Simulation summary

compound; symmetry; case; method; result
L12 Pd3Au; Pm-3m; -; r2SCAN+rVV10; bulk modulus 189 GPa
GaAl2N2As; P2_1; -; HSE06@PBE; calculated smallest direct gap 2.939 eV
TaSiC2 (10-10) surface; P6_3mc; 8.4 Å film; PBE; work function 4.03 eV
PdNi4 (10-11) surface; R-3m; 8.9 Å film; PBE; calculated band gap 0.00 eV